- bare Si(100), with buckled dimers (p(2×2)), band of the Mo-Cl stretch of Cl bonded to Mo (mixed with the motion of the slab's own bonds; one mode per cell) at the reacting site after the step MoO2Cl2 → MoO2Cl* + Cl*, 1.2 nm² cell: r²SCAN+rVV10 (remark: not checked against measurements; this method's intensities are noisy on Si and Ge, and weak ones by twofold or more; the product may have lower forms; less sure, as it couples to atoms that were held) infrared intensity (per cell, field normal to the surface) 0.7 km/mol